According to r2SCAN+rVV10, Hf0.5Zr0.5O2 in the orthorhombic Pbcn structure with 12.5% In and 12.5% Nb substitution on the cation sublattice (cell and ions relaxed to zero stress, single Hf12Zr12In4Nb4O64 SQS cell) (remark: not checked against measurements) has an energy relative to the polar orthorhombic Pca2_1 phase of 44.3 meV per formula unit. According to r2SCAN+rVV10, CoCp2 adsorbed on hydroxylated monoclinic ZrO2(-111), with 4.5 bridging OH per nm² (coverage 0.75 per nm², intact) has an E_def(surface) of 0.09 eV, a molecular deformation energy on adsorption of 0.03 eV, an interaction energy of the strained adsorbate and surface in the distortion/interaction analysis of -1.06 eV and a nonlocal dispersion contribution to the adsorption energy of -0.48 eV. At the HSE06 ΔSCF on r2SCAN+rVV10 geometries level, a C atom (bonded to 3 H and O) of intact adsorbed MeOH on hydroxylated wurtzite ZnO(0001), with 5.6 bridging OH per nm² (coverage 0.92 per nm²) (remark: not checked against measurements; the slab has an unscreened polarization field; a bond of the surface opens) shows a C 1s binding energy shift relative to C bonded to 3 H and O in gas-phase methanol of -2.18 eV. According to r2SCAN+rVV10, the reaction Ga(CH3)2* + H* → GaCH3* + CH4(g) (elimination from an adsorbed fragment; the group's CH3 leaves with the other site's H) at neighbouring atoms of two dimers in one row (Ge-Ga(CH3)2 and Ge-H) on Ge(001)-(2×1):H surface, apart from the reacting sites (in-plane supercell area 2.56 nm²) has a R(C-H) in the transition-state geometry, new bond of 1.48 Å, a TS bond length of the Ga–C bond that is cleaved of 2.16 Å, a TS bond length of the Ge–H bond that is cleaved of 1.94 Å and a ν_i(TS), lower bound of 1234 cm⁻¹. At the harmonic transition-state theory on r2SCAN+rVV10//rev-vdW-DF2 level, the reaction CH2NCH* → CH2* + HCN* on Hf/N-terminated HfN(100) (remark: the same calculation in rev-vdW-DF2 missed its lab check on barriers; the program warned about an electronic state) shows a log10 k_fwd (s⁻¹) at 200 °C of 6.2, a log10 k_fwd (s⁻¹) at 300 °C of 7.4, a log10 k_fwd (s⁻¹) at 400 °C of 8.3 and a log10 of the reverse rate constant in s⁻¹ at 300 °C, per site at unit coverages of 2.7. According to DFT-HSE06, the W_Al defect in monoclinic YAl3N4 (space group Cm) (ordered alloy, Wyckoff position 2a, coordinated by 4 N at an average distance of 1.96 Å) has a nearest-neighbour W–N distance, charge state 0 of 1.84 Å, a tungsten displacement from the lattice site in the 0 charge state of 0.43 Å, a nearest-neighbour W–N distance, charge state -1 of 1.99 Å and a tungsten displacement from the lattice site in the -1 charge state of 0.56 Å. According to ωB97X-D3(BJ), gaseous WSCl⁺ (triplet, cation of: chlorosulfidotungsten) has a stockholder (Hirshfeld) charge on W of 0.83 e, a stockholder (Hirshfeld) charge on S of 0.12 e, a stockholder (Hirshfeld) charge on Cl of 0.05 e, a Hirshfeld atomic spin population of tungsten of 2.05, a Hirshfeld atomic spin population of sulfur of -0.14 and a Hirshfeld atomic spin population of chlorine of 0.09. At the DFT-HSE06 level, Zn_Ga-Zn_Ga in monoclinic InGaZnO4 (space group P2/m) (cation-ordered supercell, global-minimum configuration found per charge state) (remark: the supercell may bias an open shell's anisotropy; not checked against measurements) shows a ΔE_f (q = 0) at a hydrostatic volume change ΔV/V_0 = -1.5% of 123 meV, a ΔE_f (q = 0) at a hydrostatic volume change ΔV/V_0 = +1.5% of -129 meV, a ΔE_form (-2% biaxial strain, (001) plane, q = 0) of 111 meV, a ΔE_form (+2% biaxial strain, (001) plane, q = 0) of -77 meV, a change in defect formation energy at -1% strain under uniaxial stress along [100], charge state 0 of 12 meV and a change in defect formation energy at +1% strain under uniaxial stress along [100], charge state 0 of -13 meV. According to r2SCAN+rVV10, the etch step (*O)Si(CH3)3 + HF(g) → (*O)SiF(CH3)2 + CH4(g) (HF replacing CH3) on trimethylsilyl-passivated SiO2 (101) surface (α-cristobalite model) with 2.4 ≡Si-O-SiMe3 and 2.4 OH per nm² (1.63 nm² slab cell) has a product-state length of the new Si-F bond of 1.60 Å. According to LAK on r2SCAN geometries, an O atom (bonded to 2 In and 1 Zn at 2.00 to 2.10 Å) in In-Ga-Zn oxide (amorphous, 2:1:2 metal atomic ratio) (sample 1, generated by quenching, no defect introduced) (remark: such values missed their lab check; a learned potential made the glass) has a C_Q (e²qQ/h) of ¹⁷O of -2.90 MHz. At the HSE06 on r2SCAN geometries level, an interstitial In atom in sp²-bonded a-BN (charge state +2, E_F at midgap, averaged over the lowest-energy site of each cell) (remark: not checked against measurements; the glass is a bond-switching model; the glass settled further in some cells; charge or spin leaves the guest in some cells) shows a solution energy relative to an isolated In atom of -0.26 eV. According to DFT-HSE06, chlorine interstitial (Cl_i) in amorphous In-Ga oxide with In:Ga = 1:2 (at a site where it relaxes in charge state -1 to a chloride ion with Cl–In bond lengths of 2.53, 2.53 and 2.71 Å, Fermi level at the CBM, relative to ½Cl2) (remark: a learned potential made the glass; not checked against measurements; one site in one model; includes a lasting rearrangement of the glass) has a formation energy of the defect in the -1 charge state of -0.43 eV. According to ωB97M-V//ωB97X-D3(BJ), gaseous MoH3Cp has a singlet–triplet gap (E_S − E_T) of 10.3 kJ/mol. According to DFT-r2SCAN, C on N's site next to C on Si's site in β-Si3N4 (space group P63/m) (charge +1, C1 symmetry, local vibrational mode: the 4th highest of 4, in a phonon gap) (remark: the structure may be metastable in r2SCAN; may lie within the host's longitudinal optical band) has a mode localization (kinetic energy fraction) on the defect's C atom closest to N of 0.39, a fractional contribution to the mode's kinetic energy from the larger contributor of 2 nitrogen atoms 1.54 Å from the defect's carbon of 0.09, a fraction of the mode's kinetic energy on an N atom 1.54 Å from the defect's C (smaller fraction of 2 such atoms) of 0.08, a fractional contribution to the kinetic energy of the mode from one nitrogen atom located 1.84 Å from the defect carbon of 0.06, a fractional contribution to the kinetic energy of the mode from one nitrogen atom located 1.49 Å from the defect carbon of 0.05 and a mode kinetic energy fraction on the defect C closest to C of 0.03. At the harmonic transition-state theory on rev-vdW-DF2 level, the dissociation of adsorbed CH2CH into adsorbed C2H2 and H on Ru(10-11) (remark: this method missed its lab check on barriers) shows a log10 k_fwd (s⁻¹) at 200 °C of 13.0, a log10 k_fwd (s⁻¹) at 300 °C of 13.1, a log10 k_fwd (s⁻¹) at 400 °C of 13.1 and a log10 of the reverse rate constant in s⁻¹ at 300 °C, per site at unit coverages of 6.3. According to DFT-PBEsol, the anatase polymorph of TiO2 with 1 Y and 1 Ta incorporated substitutionally at Ti sites for every 16 formula units (lowest-energy configuration found, relaxed to zero stress, space group P1, parent anatase axes with a ≤ b, single domain at 0 K and constant strain) (remark: the same calculation in r2SCAN+rVV10 missed its lab check; seems to include a switch that may be irreversible; the cell is polar, so this may be a frozen ferroelectric's response) has an ε_r along b between E = −1 and +1 MV/cm of 85.3, a b-axis induced polarization at E = 1 MV/cm (stiffer bias polarity) of 5.22 μC/cm2, a dielectric energy density at 1 MV/cm applied in the less easily polarised sense of the b axis of 2.57 J/cm³, a change in polarization on applying 1 MV/cm along the softer of the ±b directions of 9.71 μC/cm2 and a volumetric capacitive energy density at 1 MV cm⁻¹ along b, for the field sign giving the larger induced polarization of 2.92 J/cm³. At the transition-state theory on optB88-vdW//r2SCAN+rVV10 level, MoO2Cl2 adsorbed on a full inhibitor layer of (dimethylamino)trimethylsilane (bound by SiMe3(NMe2) + H* → SiC3H9* + C2H7N; 2.7 per nm²) on OH-terminated a-WO3 (4.1 OH/nm²) as a model for tungsten native oxide (in-plane cell area 1.46 nm²) (remark: not checked against measurements; one patch of a glass that a learned potential made; with estimated vibrations) shows a log10 k_des (k_des in s⁻¹) for desorption of the intact molecule at 250 °C of 12.7. At the r2SCAN ΔSCF on r2SCAN+rVV10 geometries level, an N atom (in C8H23N4Zr; bonded to 2 C and Zr) of reacted Zr(NMe2)4 (split into C8H23N4Zr (on W) and H (on W)) on clean W(110) surface (adsorption density 0.88 nm⁻²) (remark: not checked against measurements; other products may be lower) shows an initial-state part of the N 1s shift (relative to N bonded to 2 C and Zr in gaseous Zr(NMe2)4, after adding the adsorbate-free surface's work function) of 2.14 eV. At the DFT-PBEsol level, B1 YS (DFT-r2SCAN optimised crystal structure) shows a ρ₀λ product (constant mean free path approximation) of 9.99 ×10⁻¹⁶ Ω m². At the DD-PBE0 on HSE06 geometries level, B_Si-H_i in 4H-SiC (space group P63mc) (4H polytype, charge -1, spin 1/2, on the hexagonal site of Si, about C3v symmetry, nucleus: Si with 4 C at 1.88 to 1.89 Å, 4.77 Å from the atom with the most spin, mean of 3 alike) shows a N↑ − N↓ in the atom's Voronoi cell of 0.002 electrons. According to ωB97M-V//ωB97X-D3(BJ), the gas-phase ion-pair formation e⁻ + CH3CHFCH3 → iPr⁺ + F⁻ + e⁻ (parent molecule: 2-fluoropropane) (remark: not checked against measurements) has a thermodynamic energy threshold E_thr at 0 K of 8.82 eV. According to PBEsol + Boltzmann transport with a constant mean free path, cubic LiMgPdSb (space group F-43m) (DFT-r2SCAN optimised crystal structure) (remark: not checked against measurements; the lattice has imaginary phonons at 295 K in one or more functionals) has a Δρ_⊥/ρ_0 (orbital, averaged over three axes, Bλ = 100 T·nm) of 2.8 %, a Δρ_⊥/ρ_0 (orbital, averaged over three axes, Bλ = 1000 T·nm) of 91 %, a longitudinal orbital magnetoresistance Δρ/ρ at Bℓ = 100 T nm, averaged over three axes of 2.2 % and a longitudinal orbital magnetoresistance Δρ/ρ at Bℓ = 1000 T nm, averaged over three axes of 30 %. At the rev-vdW-DF2 level, the dissociation of adsorbed CH3CH(CH3)NC(CH3)NC(CH2)CH2 into adsorbed CH3CH(CH2)NC(CH3)NC(CH2)CH2 and H on Cu(111) (remark: this method missed its lab check) shows an activation barrier relative to the adsorbed reactant of 1.42 eV. According to transition-state theory on rev-vdW-DF2//r2SCAN+rVV10, the reaction O-H* + SiMe3(NMe2) → O-SiMe3* + HNMe2 (SiMe3(NMe2) = (dimethylamino)trimethylsilane) on hydroxyl-covered hexagonal La2O3(0001) (OH coverage 10.0 nm⁻²) (in-plane cell area 1.20 nm², pressure of the gas 10 Pa) (remark: this method missed its lab check on sticking probabilities; the slab has a lower form; the surface has many forms, and lower ones may exist) has a k_B T² d ln k/dT for the reaction from the adsorbed state at 250 °C of 1.01 eV, a log10 of the surface reaction rate constant relative to the adsorbed state, k in s⁻¹, T = 250 °C of 0.9, a log10 of the reverse rate constant in s⁻¹ at 250 °C of -8.3 and a log10 of the fraction of impinging molecules that react at 250 °C of -11.7. At the DFT-PBEsol level, the band of the bend of OH bonded to Si (mixed with the rock of NH2 bonded to Si; the 3rd highest in wavenumber of 3 such; one mode per cell) on a-Si2N2O with 1.7 NH2, 3.4 OH and 3.4 NH surface sites per nm² (1.2 nm² per periodic cell) (remark: not checked against measurements; one small patch, and a learned potential made the glass) shows an IR intensity per cell with the field normal to the surface of 23 km/mol. According to DFT-HSE06, a C vacancy near the interface of SiO2 on 4H-SiC(11-20) (0.8 Å into the 4H-SiC from interface 2, at a site bonded to 1 O + 3 Si) (remark: one site in one model; a metastable level; the defect moves or rebonds away from this site; includes a wider rearrangement of the stack; this method missed its lab check; includes rebonding) has a vertical transition level for charge +1 to 0 above the VBM of 4H-SiC of 3.41 eV, a structural relaxation energy after vertical charging, q = +1 to q = 0 of 1.40 eV, a vertical transition level for charge 0 to +1 above the VBM of 4H-SiC of 0.10 eV, a structural relaxation energy after vertical charging, q = 0 to q = +1 of 1.91 eV and an offset ΔQ of the potential energy minima in the configuration coordinate diagram, +1/0 of 8.2 amu^½ Å. According to rev-vdW-DF2//r2SCAN+rVV10, the reaction 1/2 F2(g) → F(surface) on F-adsorbed Mo(100) (θ = 20.2 F/nm², initially adsorbate-free surface) (0.79 nm² slab cell) (remark: r2SCAN+rVV10 missed its lab check; a rebuilt layer, which a real surface needn't reach; r2SCAN+rVV10's magnetism here may be an artefact) has a mean ΔE_rxn from zero up to this coverage of -3.68 eV and a mean reaction energy between 15.2 nm⁻² and this coverage of -2.85 eV. According to optB86b-vdW, a stack of α-In2Se3 (fourfold side down), α-In2Se3 (fourfold side down) and α-In2Se3 (fourfold side up) (bottom to top) in AbBcA CbBaC AcBbA stacking (stacking listed bottom to top, anions in uppercase) (remark: not checked against measurements; rough, as the gap is nearly or fully closed) has a V_2 − V_1 (mean electrostatic potential at each layer's atoms, layers numbered from the bottom) of -819.1 mV and a V_3 − V_2 (mean electrostatic potential at each layer's atoms, layers numbered from the bottom) of 82.5 mV. At the DFT-r2SCAN level, an O atom (bonded to 2 In and 2 Zn; 2.93 Å from the defect) at an O vacancy (charge 0; the missing O was bonded to 3 In and 1 Zn; nearest metals Zn at 1.8 Å, In at 2.0 Å, In at 2.5 Å, In at 2.7 Å and Zn at 2.8 Å) in a-InZnO (In:Zn = 1:1) (remark: such values missed their lab check; a learned potential made the glass) shows a C_Q (e²qQ/h) of ¹⁷O of 1.61 MHz and a quadrupolar asymmetry of 0.87. At the RPBE//r2SCAN+rVV10 level, the reaction Si3H8(g) + H* → Si2H5* + SiH4(g) (exchange with a surface group; the molecule's Si atom gives one of its own H atoms to the leaving group, and takes the surface's) at a surface Si atom at a step's edge on stepped Si(001)-2x1:H surface, SB steps, no rebonding at the edge (in-plane supercell area 4.73 nm²) (remark: not checked against measurements) shows a pre-reaction adsorption energy, negative when bound of 0.29 eV, a ΔE_rxn from the separated reactants to the separated products of 0.32 eV, an energy of the adsorbed products relative to the separated reactants, before desorption of 0.51 eV and an energy required to desorb the gaseous product of -0.19 eV. At the HSE06 on r2SCAN geometries level, an O atom (bonded to 3 Ga at 1.85 to 1.90 Å) (the lower in coupling of 2 such) in Ga2O3 (amorphous) (sample 1, generated by quenching, no defect introduced) (remark: such values missed their lab check; a learned potential made the glass) shows a C_Q (e²qQ/h) of ¹⁷O of 5.30 MHz. According to transition-state theory on r2SCAN+rVV10, the etch step HF(g) → F (on 3 Rh) + H (on 3 Rh) (HF breaking its H-F bond) on clean Rh(111) surface (0.99 nm² slab cell) (remark: not checked against measurements; r2SCAN+rVV10's magnetism here may be an artefact) has a log10 of the rate in s⁻¹ at which a free site reacts over the barrier with the gas at 1 Torr, 25 °C of 0.8, a log10 of the rate in s⁻¹ at which a free site reacts over the barrier with the gas at 1 Torr, 250 °C of 1.9, a log10 of the rate in s⁻¹ at which a free site reacts over the barrier with the gas at 1 Torr, 600 °C of 2.7, a common logarithm of the elementary-step rate constant in s⁻¹ at 25 °C, referenced to the adsorbed state of 4.6, a common logarithm of the elementary-step rate constant in s⁻¹ at 250 °C, referenced to the adsorbed state of 7.5 and a common logarithm of the elementary-step rate constant in s⁻¹ at 600 °C, referenced to the adsorbed state of 9.1.